Simulation summary

1. LiAg₇ (space group Fm-3m, #225): LDA mean atomic volume 16 Å³/atom
2. ordered TiSi₀.₅Ge₀.₅ (space group Pmmm, #47), at a pressure of 10 GPa: PBEsol mean atomic volume 14 Å³/atom
3. Ge3Si (space group R3m): PBE mean atomic volume 23 Å³/atom
4. Sc₂BN₃ (space group P4/mmm, #123): r2SCAN mean atomic volume 10 Å³/atom